Compound & System & Theory & Minimum Mg–Ru separation [Å] & Mg solute Bader net charge [e] & Dilation normal to the GB plane relative to the clean GB [Å] \\
\hline
Mg impurity at the hcp Ru (10-12)[1-210] symmetric tilt GB & solute in place of Ru, solute density per area 1.46 nm⁻² & r2SCAN meta-GGA & 2.63 & 1.60 & 0.04 \\